Computed values

When the sodium calcium vanadium chloride NaCaVCl6 (P-31c, No. 163) is calculated with r2SCAN+U+rVV10, the effective density of valence states at 300 K is 6.6e+20 per cm³, the distance to the next valence band of its spin is 0.00 eV and the distance to the valence top of the other spin is 0.79 eV. When the rubidium manganese iron chloride Rb2MnFeCl6 (Immm, No. 71) is calculated with r2SCAN+U+rVV10, the effective density of valence states at 300 K is 1.3e+20 per cm³, the distance to the next valence band of its spin is 0.62 eV and the distance to the valence top of the other spin is 0.97 eV.